First-principles data

[HSE06@PBE] tetragonal bismuth(III) oxyiodide [P4/nmm, No. 129]: theoretical band gap = 2.34 eV [lab value: band gap = 1.8 eV (PbFCl type, approximate)]